{"compound": "α-cristobalite SiO2(101) with 2.4 OSiMe3 and 2.4 OH per nm²", "system": "C atom (in C6H10; bonded to 2 H and 2 C; one of 2 alike) of reacted 3-hexyne (turned into C7H13 (with CH3 from the slab, on Si)), coverage 0.61 per nm²", "method": "PBEsol ΔSCF on r²SCAN+rVV10 geometries", "remark": "not checked against measurements; one of several forms of this termination; other products may be lower", "core-level C 1s binding-energy shift (relative to C bonded to 2 H and 2 C in gaseous hexyne) [eV]": -2.11}